First-principles data

* Si5C2Ge3 in R3m, at 6 GPa: LDA electronic DOS in a window of about ±0.2 eV centered on the Fermi energy 0.170 states/eV per atom